Simulation summary

| Crystal | Symmetry | Case | Theory | Result |
|---|---|---|---|---|
| Ta2MoSi6 | C222 | - | PBEsol+DMFT | largest long-lived d-shell local moment in the paramagnetic state 0.069 μ_B; largest instantaneous d-shell magnetic moment 1.707 μ_B; quasiparticle mass enhancement 1/Z 1.025 |
| Ta2NiSi2 | Immm | - | PBEsol+DMFT | largest long-lived d-shell local moment in the paramagnetic state 0.023 μ_B; largest instantaneous d-shell magnetic moment 0.972 μ_B; quasiparticle mass enhancement 1/Z 1.038 |
| ZrWCoSi2 | I-4m2 | +3% biaxial strain in the (110) plane, other dimensions held | PBEsol+DMFT | largest long-lived d-shell local moment in the paramagnetic state 0.725 μ_B; largest instantaneous d-shell magnetic moment 1.561 μ_B; quasiparticle mass enhancement 1/Z 1.618 |
| VMgO3 | Cmcm, No. 63 | - | PBEsol+DMFT | largest long-lived d-shell local moment in the paramagnetic state 1.011 μ_B; largest instantaneous d-shell magnetic moment 1.585 μ_B |
| RhLu2MgO6 | R-3, No. 148 | - | PBEsol+DMFT | largest long-lived d-shell local moment in the paramagnetic state 0.806 μ_B; largest instantaneous d-shell magnetic moment 1.406 μ_B |
| TiW3 | Pm-3n, No. 223 | - | PBEsol+DMFT | largest long-lived d-shell local moment in the paramagnetic state 0.209 μ_B; largest instantaneous d-shell magnetic moment 1.581 μ_B; quasiparticle mass enhancement 1/Z 1.091 |
| Pd5Ag3 | Cmmm | -0.8% uniaxial strain along [010] | PBEsol+DMFT | largest long-lived d-shell local moment in the paramagnetic state 0.070 μ_B; largest instantaneous d-shell magnetic moment 0.642 μ_B; quasiparticle mass enhancement 1/Z 1.105 |
| Hf2Ti2Al3 | P6/mmm | - | PBEsol+DMFT | largest long-lived d-shell local moment in the paramagnetic state 0.142 μ_B; largest instantaneous d-shell magnetic moment 1.639 μ_B; quasiparticle mass enhancement 1/Z 1.150 |
| chi-Co3W | - | -1% uniaxial strain along [0001] | PBEsol+DMFT | largest long-lived d-shell local moment in the paramagnetic state 0.224 μ_B; largest instantaneous d-shell magnetic moment 1.460 μ_B; quasiparticle mass enhancement 1/Z 1.503 |
| VTaZnO6 | P1, No. 1 | - | PBEsol+DMFT | largest long-lived d-shell local moment in the paramagnetic state 0.061 μ_B; largest instantaneous d-shell magnetic moment 1.477 μ_B |
| Ir2Ti2Ca | I4/mmm, No. 139 | - | PBEsol+DMFT | largest long-lived d-shell local moment in the paramagnetic state 0.123 μ_B; largest instantaneous d-shell magnetic moment 1.590 μ_B; quasiparticle mass enhancement 1/Z 1.117 |
| Pd2YLa | Fm-3m, No. 225 | on the lattice of LaYAg2 | PBEsol+DMFT | largest long-lived d-shell local moment in the paramagnetic state 0.013 μ_B; largest instantaneous d-shell magnetic moment 0.714 μ_B; quasiparticle mass enhancement 1/Z 1.007 |